{"compound": "triclinic YTiAu₆", "space_group": "No. 1", "system": "50% unlike-species pairs, P1 ordering", "method": "PET-OMat-S (machine-learned potential)", "ΔE vs. Pmm2 order [meV/atom]": 5.512}
{"compound": "orthorhombic In₂GaBP₄", "space_group": "No. 38", "method": "HSE06 hybrid DFT", "ΔE vs. Pmm2 order [meV/atom]": -21.12}